Simulation summary

Mg2Pd5Au5 (C2/m), neutral Au vacancy (next to 3 Au, 2 Mg and 7 Pd), 36-atom cell; r2SCAN+rVV10; density of states within about 0.4 eV of the Fermi energy: 0.374 states/eV per atom
WSeTe, Ga substituting for W (Ga_W) in a sheet, 12.5% Ga substitution; hybrid DFT (HSE06); density of states within about 0.4 eV of the Fermi energy: 0.144 states/eV per atom
monoclinic Hf5TiC5N (#10); DFT (PBEsol); density of states within about 0.4 eV of the Fermi energy: 0.170 states/eV per atom
Y3Mn3S8 (R-3m); DFT (r2SCAN) (remark: not the ground state); density of states within about 0.4 eV of the Fermi energy: 0.175 states/eV per atom; DOS spin polarization near EF: 99.94 %; max. atomic spin moment ms: 4.357 Bohr magnetons